DFT results

Crystal & Symmetry & System & Theory & Remark & γ_surf [J/m²] \\
\hline
wurtzite CuCl & P63mc & (11-20) surface, 3.7 Å film & DFT-PBEsol & - & 0.1 \\
B2 Fe1 Ni1 & Amm2, #38 & (110)-oriented surface, 6.2 Å film & DFT-PBEsol & - & 2.3 \\
C1 N3 Ti4 & C2/m, #12 & (010)-oriented surface, 7.5 Å film & PET-OMat-S (machine-learned potential) & - & 2.8 \\
Ni1 Pd1 & R-3m, #166 & (11-20)-oriented surface, 5.4 Å film & EAM (force field) & - & 1.8 \\
Pb2 S1 Te1 & R-3m, #166 & (11-20)-oriented surface, 8.9 Å film & DFT-PBE & - & 0.2 \\
α-gallia & R-3c, #167 & (0001)-oriented surface, 6.8 Å film & MACE-MPA-0 (machine-learned potential) & - & 0.9 \\
Co1 Ni1 Pd1 & P3m1, #156 & (11-20)-oriented surface, 6.6 Å film & EAM (force field) & - & 1.9 \\
vacancy-ordered double perovskite Cs2MoCl6 & Fm-3m & (111) surface, 12.2 Å film & DFT-PBE & - & 0.1 \\
wurtzite InSb & P63mc & (11-20) surface, 6.9 Å film & DFT-PBEsol & - & 0.4 \\
Ge1 Pd2 Si1 & P21/m, #11 & (001)-oriented surface, 6.3 Å film & MACE-MPA-0 (machine-learned potential) & - & 1.0 \\
Ge2 Pb1 Si1 & R3m, #160 & (11-20)-oriented surface, 4.2 Å film & PET-MAD-S 1.6 (machine-learned potential) & - & 0.7 \\
strontium disilicide & P-3m1, #164 & (11-20)-oriented surface, 4.0 Å film & vdW-DF-cx & doubtful: it includes the strain energy of another functional's geometry & 1.0 \\